Simulation summary

At the r2SCAN+rVV10 level, monoclinic Ca3AsP (C2/c) shows a mean atomic volume of 29 Å3/atom.

According to r2SCAN+rVV10, orthorhombic Na2LiHgCl5 (Cmc21) has a mean atomic volume of 22 Å3/atom.

According to r2SCAN+rVV10, KSnH (P21/m) has a mean atomic volume of 27 Å3/atom.

At the r2SCAN meta-GGA level, orthorhombic CuZrVS4 (Imma) shows a mean atomic volume of 19 Å3/atom.

According to r2SCAN meta-GGA, rhombohedral LiZr2(AsO4)3 (R-3c) has a mean atomic volume of 15 Å3/atom.

According to r2SCAN+rVV10, monoclinic RbAg2Sc3Te6 (C2/m) has a mean atomic volume of 31 Å3/atom.

According to r2SCAN+rVV10, orthorhombic SrLaAuSe3 (Cmcm) has a mean atomic volume of 27 Å3/atom.

According to r2SCAN meta-GGA, orthorhombic La3Cu3Ga8 (Immm) has a mean atomic volume of 19 Å3/atom.

According to r2SCAN meta-GGA, tetragonal Yb2Zr2O5Se2 (I4/mmm) has a mean atomic volume of 17 Å3/atom.

According to r2SCAN meta-GGA, rhombohedral BaMgAu2 (R-3m) has a mean atomic volume of 27 Å3/atom.

At the r2SCAN+rVV10 level, triclinic MoO3·H2O (P-1) shows a mean atomic volume of 11 Å3/atom.

At the r2SCAN meta-GGA level, Tl2SrCu2F7 (I4/mmm) shows a mean atomic volume of 15 Å3/atom.

At the r2SCAN meta-GGA level, Cr2TiSe4 (Cm) shows a mean atomic volume of 20 Å3/atom.

At the r2SCAN meta-GGA level, Pb2InNpO8 (Cmmm) shows a mean atomic volume of 14 Å3/atom.

According to r2SCAN meta-GGA, monoclinic Y8NiAg2 (C2/m) has a mean atomic volume of 27 Å3/atom.

According to r2SCAN meta-GGA, rhombohedral La8Ir3 (R-3) has a mean atomic volume of 33 Å3/atom.